Ga4I7 (space group R-3m) by DFT (LDA) -> electron effective mass 0.35 electron masses
Cs2Pt3S2Se2 (space group Fmm2) by LAK -> electron effective mass 0.93 electron masses
ScCu2AlO4 (space group C2/m), +0.5% biaxial strain in the (001) plane by DFT-PBEsol -> electron effective mass 0.65 electron masses
ordered Hf0.75Zr0.25O2 (space group Pmm2) by DFT (LDA) -> electron effective mass 0.84 electron masses
KCu2NbSe4 (space group Ama2), at 2 GPa by SCAN -> electron effective mass 1.38 electron masses
dicesium sodium yttrium hexachloride (space group Fm-3m), at 1 GPa by DFT (r2SCAN) -> electron effective mass 1.32 electron masses
Ge7Si3 (space group R3m) by DFT (LDA) -> electron effective mass 0.26 electron masses
Pb2TiSnO6 (space group P4/mmm) by r2SCAN+rVV10 (remark: doubtful) -> electron effective mass 0.79 electron masses